When monoclinic CaAg2CoF6 in P21/c is calculated with r2SCAN+U, the effective valence band density of states (300 K) is 2.3e+21 cm⁻³, the VB1–VB2 splitting in the spin channel of the VBM is 0.00 eV and the energy separation between the spin-up and spin-down valence-band maxima is 0.36 eV.
When triclinic MgMn8Si10O30 in P1 is calculated with r2SCAN+U, the effective valence band density of states (300 K) is 2.3e+20 cm⁻³, the VB1–VB2 splitting in the spin channel of the VBM is 0.35 eV and the energy separation between the spin-up and spin-down valence-band maxima is 0.62 eV.
When rhombohedral Fr2LiPd3F12 in R-3m is calculated with r2SCAN, the effective valence band density of states (300 K) is 7.6e+19 cm⁻³, the VB1–VB2 splitting in the spin channel of the VBM is 0.64 eV and the energy separation between the spin-up and spin-down valence-band maxima is 0.07 eV.
We ran r2SCAN on monoclinic CuReF6 in Cc and found that its effective valence band density of states (300 K) is 3.1e+20 cm⁻³, its VB1–VB2 splitting in the spin channel of the VBM is 0.00 eV and its energy separation between the spin-up and spin-down valence-band maxima is 1.38 eV.